At the transition-state theory on optB88-vdW//r2SCAN+rVV10 level, the reaction [C4H9O3P]H* + Ru(EtCp)2 → [C4H9O3P]Ru(EtCp)* + EtCpH (Ru(EtCp)2 = bis(ethylcyclopentadienyl)ruthenium) at a full inhibitor layer of butylphosphonic acid (bound by BuPO3H2 + OH* → PC4H10O3* + H2O; 4.7 per nm²), less one molecule per cell, on amorphous Ta2O5 with 4.7×10¹⁴ OH/cm² (10 Pa gas pressure, 1.27 nm² cell) (remark: not checked against measurements; one patch of a glass that a learned potential made; the reference layer relaxed to a lower form; the separated products may be too high; the slab has a lower form; with estimated vibrations) shows a Arrhenius activation energy of desorption of the gaseous product (250 °C) of 1.63 eV and a log10 of the rate constant of desorption of the gaseous product in s⁻¹ (250 °C) of 4.0.

According to r2SCAN ΔSCF on r2SCAN+rVV10 geometries, an Al atom (in CH3AlCl; bonded to C and Cl, and to 2 Ru of the surface) of reacted AlMeCl2 (split into CH3AlCl (on Ru) and Cl (on Al and Ru)) on bare RuAl(110) (coverage 1.00 per nm²) (remark: not checked against measurements; other products may be lower) has a core-level Al 2p3/2 binding-energy shift (relative to Al bonded to C and 2 Cl in gaseous AlMeCl2, after adding the adsorbate-free surface's work function) of -3.94 eV, an initial-state part of the Al 2p3/2 shift (relative to Al bonded to C and 2 Cl in gaseous AlMeCl2, after adding the adsorbate-free surface's work function) of -0.86 eV and a final-state (screening) part of the Al 2p3/2 shift (relative to Al bonded to C and 2 Cl in gaseous AlMeCl2, after adding the adsorbate-free surface's work function) of -3.08 eV.

According to ωB97X-D3(BJ), gaseous CaMe2⁻ (doublet, anion of: dimethylcalcium) has a Ca-C distance (center to ligand) of 2.446 Å and a C-Ca-C angle of 116 degrees.

At the optB88-vdW//rev-vdW-DF2 level, the surface reaction AlH(CH3)2(ads) + TiCl4(ads) → AlH(CH3)2Cl(ads) + TiCl3(ads) on Al-terminated Al3Ti(110) (remark: the same calculation in rev-vdW-DF2 missed its lab check; the program warned about an electronic state) shows an activation barrier from the separately adsorbed reactants of 0.44 eV.

At the ωB97M-V/SMD//B3LYP-D4 level, the first intermediate species in the splitting of the Al–Sb linkage of Al(OH)2(H2O)–SbH2 (a molecular cluster model of AlSb) by HBr attack in water (3 further explicit waters, etchant at 1 mol/L, its parts already together, a path on which the metal first binds the new group; at this point: with the bond whole and a new group other than water on the metal) shows a Al-Sb Wiberg bond order (bond to the leaving group) of 0.91, an intrinsic atomic orbital charge on the central Al of 1.01 e, an intrinsic atomic orbital charge on the leaving Sb of -0.02 e and a Al-Br Wiberg bond order (new bond) of 0.83.

According to HSE06 hybrid DFT, P on Si's site next to a vacancy of N in β-Si3N4 (P63/m) (charge +1, spin 1/2, on the N site with 3 Si at a mean 1.74 Å, about C1 symmetry, nucleus: Si with 4 N at 1.73 Å, 5.89 Å from the atom with the most spin) (remark: this charge is never the stable one) has a net spin on the atom (in its Voronoi cell) of 0.008 electrons, a net s spin on the atom (in its PAW sphere) of 0.002 electrons, a net p spin on the atom (in its PAW sphere) of 0.004 electrons and a net d spin on the atom (in its PAW sphere) of 0.001 electrons.

At the r2SCAN meta-GGA level, an O atom (bonded to 3 In and 1 Zn; 3.40 Å from the defect) at an O vacancy (charge 0; the missing O was bonded to 2 In and 1 Zn; nearest metals Zn at 1.7 Å, In at 1.7 Å, In at 2.1 Å, In at 3.2 Å and In at 3.4 Å) in amorphous In-Zn oxide (In:Zn = 1:1) (remark: such values missed their lab check; a learned potential made the glass) shows a quadrupole coupling C_Q of ¹⁷O of -1.31 MHz and a field-gradient asymmetry η of 0.40.

At the PBE0-D3(BJ) level, the gas-phase reaction GeCl → Ge + Cl shows a Ge-Cl distance to the leaving ligand in the reactant of 2.172 Å, a total Wiberg-Mayer bond order to the leaving ligand of 1.15, a relaxed force constant of the bond that breaks of 225 N/m, a Bader charge on the leaving ligand in the reactant of -0.58 e and an electronic dissociation energy to unrelaxed fragments of 400 kJ/mol.

According to r2SCAN on HSE06 geometries, a titanium substitutional on zirconium in monoclinic ZrO2 (P2_1/c) (charge +1, spin 1/2, about C1 symmetry, nucleus: O with 3 Zr at 2.05 to 2.14 Å, 2.74 Å from the atom with the most spin) (remark: a lower, rearranged state exists) has a quadrupole coupling eQVzz/h of ¹⁷O of -0.60 MHz and a net spin on the atom (in its Voronoi cell) of 0.032 electrons.

At the rev-vdW-DF2 on r2SCAN+rVV10 geometries level, the reaction Si-CH3 + H2O → Si-OH + CH4 of one molecule with one Si-CH3 bond in organosilica glass (SiCOH) with Si:CH3 = 3:1 (model composition Si30C10O55H30) (for the bond with the lowest-energy transition state found) (remark: barely checked against measurements; the glass is a bond-switching model; probably about 0.2 eV too low, to judge by coupled cluster on molecules) shows an activation barrier (from the molecule's lowest state beside the bond) of 1.66 eV.

According to r2SCAN+rVV10, one Li atom on a free-standing 1H-WSe2 monolayer with a top-bottom Se vacancy pair at the closest possible separation (initial adsorption site, periodic layer of 79 atoms per supercell) has a highest filled level relative to the vacuum (on the atom's side) of -4.37 eV and a lowest empty level relative to the vacuum (on the atom's side) of -3.92 eV.

According to r2SCAN meta-GGA, As on C's site next to interstitial C in C (Fd-3m) (charge -1) (remark: such values missed their lab check) has an initial-state C 1s binding-energy shift from the perfect crystal (one atom 1.1 Å from the defect's centre) of -2.84 eV, an initial-state C 1s binding-energy shift from the perfect crystal (one atom 1.2 Å from the defect's centre, the lower in value of 2 sorts there) of -5.98 eV, an initial-state C 1s binding-energy shift from the perfect crystal (one atom 1.2 Å from the defect's centre, the higher in value of 2 sorts there) of -4.33 eV, an initial-state C 1s binding-energy shift from the perfect crystal (mean over 2 atoms 2.1 Å from the defect's centre) of -1.15 eV, an initial-state C 1s binding-energy shift from the perfect crystal (mean over 2 atoms 2.2 Å from the defect's centre) of -1.62 eV and an initial-state C 1s binding-energy shift from the perfect crystal (mean over 2 atoms 2.5 Å from the defect's centre) of -1.17 eV.

According to PBE0-D3(BJ) on r2SCAN+rVV10 geometries, one H2O molecule in a-SiC:H with 42 at.% H (modeled as Si40C44H60) (bottleneck of one cell, d(center–nearest atom) = 1.59 Å in the unperturbed host, guest–host d_min = 1.77 Å for H···H) (remark: not checked against measurements; the glass is a bond-switching model; what the saddle joins is unconfirmed; the barrier is only a lower bound for its path; a lower path may be missing) has a barrier to permeation (highest point of the easiest path through the glass, relative to the free gas) of 0.40 eV and a barrier to diffusion (highest point of the easiest path through the glass, relative to the lowest site) of 0.77 eV.

At the DFT (PBEsol) level, polar orthorhombic (Pca21) Hf0.5Zr0.5O2 with Ti on 12.5% of the cation sites (zero stress, single Hf14Zr14Ti4O64 SQS, lowest-energy unconstrained switching path found, 32 f.u. reversed) (remark: not checked against measurements; may be too low; the saddle is unconfirmed) shows a switching barrier of 32.3 meV per formula unit.

At the HSE06 hybrid DFT level, a Si dangling bond (backed by three Si, a centre of the Pb family) near the interface of HfO2/SiO2 on Si(110) (0.9 Å into the Si from interface 4, the lower (110) face of Si against SiO2) (remark: one site in one model) shows a net spin moment (charge state +1) of 0.00 μB, a length of the Si atom's shortest bond, to Si (charge state +1) of 2.284 Å and an intrinsic atomic orbital (IAO) charge of the Si atom (charge state +1) of 0.16 e.

At the binary-encounter-Bethe (BEB) theory on Hartree-Fock orbitals with an ωB97M-V threshold level, gaseous TaHF3 (name: trifluorohydridotantalum) (remark: not checked against measurements; Hartree-Fock's electronic state may differ from DFT's) shows an electron-impact ionization rate coefficient (Maxwellian electrons, kT = 2 eV) of 1.4e-16 m³/s, an electron-impact ionization rate coefficient (Maxwellian electrons, kT = 3 eV) of 9.4e-16 m³/s, an electron-impact ionization rate coefficient (Maxwellian electrons, kT = 5 eV) of 6.1e-15 m³/s and an electron-impact ionization rate coefficient (Maxwellian electrons, kT = 10 eV) of 3.6e-14 m³/s.

At the HSE06 hybrid DFT level, an O vacancy holding one H (charge 0; as H on metal; the missing O was bonded to 3 Ga; nearest metals Ga at 1.6 Å, Ga at 1.9 Å, Ga at 2.3 Å, Ga at 3.4 Å and Ga at 3.6 Å) in a-In-Ga-O (cation ratio In:Ga = 1:5) (remark: not checked against measurements; a learned potential made the glass) shows an energy relative to the mean of the two neighbouring charge states (positive if this form is never stable) of 0.99 eV.

According to scalar-relativistic LDA, a pair of neutral S and Ar atoms in vacuum (zero of energy at infinitely separated atoms, lowest electronic state obtained) (remark: not checked against measurements) has an interaction energy (1.6 Å apart) of 4.361 eV, an interaction energy (1.8 Å apart) of 1.583 eV, an interaction energy (2 Å apart) of 0.672 eV, an interaction energy (2.2 Å apart) of 0.513 eV, an interaction energy (2.4 Å apart) of 0.319 eV and an interaction energy (2.6 Å apart) of 0.051 eV.

At the rev-vdW-DF2 level, MoCp(CO)2(NO) adsorbed on Mo(321) precovered with 1.8 (Cp) per nm² (periodic surface cell of 1.67 square nanometres) (remark: this method missed its lab check on clean surfaces; an adsorbed state may be short-lived) shows an adsorption energy (negative if bound) of -5.62 eV.

According to optB88-vdW//r2SCAN+rVV10, the reaction O-H* + Hf(OtBu)4 → O-Hf(OtBu)3* + tBuOH (Hf(OtBu)4 = tetrakis(tert-butoxo)hafnium) at a full inhibitor layer of butanethiol (bound by BuSH + OH* → C4H9S* + H2O; 3.3 per nm²) on amorphous HfO2 with 6.7×10¹⁴ OH/cm² (1.19 nm² periodic slab model) (remark: not checked against measurements; a surface atom is drawn up, over an unknown barrier; one patch of a glass that a learned potential made) has a reaction energy (from the separated reactants to the adsorbed products) of -0.24 eV and a reaction energy (from the separated reactants to the separated products) of 0.25 eV.

At the PBE0-D3(BJ)//ωB97X-D3(BJ) level, the gas-phase dissociative ionization e⁻ + Mo(iPrCp)2H → Mo(iPrCp)H + iPrCp⁺ (rearranged) + 2 e⁻ (remark: not checked against measurements; a ground state's spin is unsure) shows a thermochemical threshold energy at 0 K of 11.92 eV.

At the r2SCAN+rVV10 level, ZrO2:Be (Pca2₁, 9.38% cation-site substitution, 4.69% of O sites vacant for charge balance) (stress-free, Zr29Be3O61 SQS supercell, one configuration) (remark: a more distorted form of the stress-free polar phase is lower) shows a mean static permittivity (at fixed strain) of 22.9, a static permittivity along the long axis a (at fixed strain) of 20.8, a static permittivity along b (at fixed strain) of 22.3 and a static permittivity along the polar axis c (at fixed strain) of 25.5.

At the r2SCAN-D4//PBE0-D3(BJ) level, the gas-phase reaction ZnCl2 → ZnCl + Cl shows a bond dissociation enthalpy at 298 K of 426.3 kJ/mol.

At the TASK level, a Si dangling bond (backed by three O) near the interface of SiO2 on Si(001) (model 2) (2.6 Å into the amorphous SiO2 from interface 1) (remark: one site in one model; one charge is only metastable; its depth differs with its charge; the same calculation in HSE06 missed its lab check) shows a transition level above valence band of Si (+1/0) of -0.53 eV.

According to r2SCAN meta-GGA, a Ga atom (bonded to 4 O; 3.11 Å from the defect) at interstitial H (charge -1; as a hydroxyl; nearest metals Zn at 2.4 Å, Ga at 2.5 Å, Ga at 2.7 Å, Zn at 2.9 Å and Zn at 2.9 Å) in a-InGaZnO4 (remark: such values missed their lab check; a learned potential made the glass; it may ionize in a larger cell; metals trap two of the electrons, and in HSE06 such forms are almost never as stable as charge +1) has a quadrupole coupling C_Q of ⁷¹Ga of 39.8 MHz and a field-gradient asymmetry η of 0.15.

At the harmonic transition-state theory on optB88-vdW//rev-vdW-DF2 level, the reaction CHCH(O)CHC* → CCHCH(C)O* + H* on Ru(0001) (remark: the same calculation in rev-vdW-DF2 missed its lab check on barriers) shows a log10 of the forward rate constant in s⁻¹ (200 °C) of 10.0, a log10 of the forward rate constant in s⁻¹ (300 °C) of 10.6, a log10 of the forward rate constant in s⁻¹ (400 °C) of 11.0 and a log10 of the backward rate constant in s⁻¹ (300 °C, per site at unit coverages) of 8.0.

At the LAK on r2SCAN geometries level, an O atom (bonded to 4 Zn; 3.40 Å from the defect) at an O vacancy (charge +2; the missing O was bonded to 1 In, 1 Ga and 2 Zn; nearest metals Zn at 1.7 Å, Zn at 2.1 Å, Ga at 2.3 Å, In at 2.7 Å and Zn at 3.1 Å) in amorphous In-Ga-Zn-O (In:Ga:Zn = 1:1:4) (remark: such values missed their lab check; a learned potential made the glass) shows a quadrupole coupling C_Q of ¹⁷O of -2.29 MHz.

At the PBEsol ΔSCF on r2SCAN+rVV10 geometries level, an O atom (in C6H19GaHfN3O2; bonded to H and Ga; accepting an H bond from O) of the adsorbed product of the step Ga-O-H* + Hf(NMe2)4 → Ga-O-Hf(NMe2)3* + HNMe2 (earlier: GaMe3 binds at O-H and loses Me as CH4, then H2O replaces the grafted group's Me with OH, releasing CH4 (twice)) on α-cristobalite SiO2(101) with 4.9 single silanols per nm² (coverage 0.61 per nm²) (remark: not checked against measurements; the product may have lower forms) shows a core-level O 1s binding-energy shift (relative to O bonded to 2 H in gaseous H2O) of -1.93 eV.

According to r2SCAN meta-GGA, an O atom (bonded to 4 In; 2.56 Å from the defect) at interstitial H (charge -1; as H on metal; nearest metals In at 1.8 Å, In at 1.9 Å, Zn at 3.1 Å, In at 3.3 Å and Ga at 3.3 Å) in amorphous In-Ga-Zn-O (In:Ga:Zn = 4:1:1) (remark: not checked against measurements; a learned potential made the glass; usually not the lowest form at this charge; without the cell's charged background, about 0.2 eV higher per unit of positive charge; with the core hole its sign may differ) has an initial-state O 1s binding-energy shift (relative to its element's mean in the defect-free film) of -0.34 eV and an initial-state O 1s binding-energy shift (relative to the same atom without the defect) of -0.21 eV.

According to RPBE//rev-vdW-DF2, the reaction W((CH3)3CN)* → W* + (CH3)3CN* on W(110) (remark: this method puts whole depositions too far uphill; a bond is so stretched that an adsorbate may be little more than its pieces; a ligand is bound by another atom than usual) has a reaction energy (each species adsorbed separately) of -0.30 eV.

According to harmonic transition-state theory on optB88-vdW//rev-vdW-DF2, the reaction HI* → H* + I* on Si-terminated TiSi(210) (axes b < c < a) (remark: the same calculation in rev-vdW-DF2 missed its lab check on barriers; the saddle is mainly another motion than the bond's breaking) has a log10 of the forward rate constant in s⁻¹ (200 °C) of 11.9, a log10 of the forward rate constant in s⁻¹ (300 °C) of 12.1, a log10 of the forward rate constant in s⁻¹ (400 °C) of 12.3, a log10 of the backward rate constant in s⁻¹ (300 °C, per site at unit coverages) of 2.6 and a log10 of the reaction probability per collision from the gas (300 °C) of 0.0.

At the HSE06 on r2SCAN geometries level, an O atom (bonded to 3 In; 3.70 Å from the defect) at an O vacancy (charge +2; the missing O was bonded to 3 In; nearest metals In at 2.1 Å, In at 2.6 Å, In at 3.4 Å, In at 3.5 Å and In at 3.5 Å) in amorphous In-Zn oxide (In:Zn = 2:1) (remark: such values missed their lab check; a learned potential made the glass; the sign means little, as η is near 1) shows a quadrupole coupling C_Q of ¹⁷O of 5.24 MHz.